Zn8S4Se3Te in P3m1, Sb substituting for S (site 3 of 4), 1 in 12
functional: r2SCAN+D4
remark: doubtful: the moment doesn't fit the electron count, so bands are partly filled on this k-mesh
total spin moment per cell: 0.750 μ_B
maximum site-projected spin moment: 0.177 μ_B